Computed values

- a 6-atom Ti cluster on monolayer MoS2, unreacted with the surface: r2SCAN+rVV10 (remark: this method missed its lab check; rests on an intact structure that is metastable against reacting with the surface) energy of the heaped or upright form less the flat-lying form 0.16 eV
- W_6 cluster on the bare TiN(111) surface with Ti as the outermost layer, unreacted with the surface: PBEsol (remark: the same calculation in r2SCAN+rVV10 missed its lab check; a larger cell may hold a lower, longer shape; the slab's magnetism may be an artefact) energy of the heaped or upright form less the flat-lying form 0.89 eV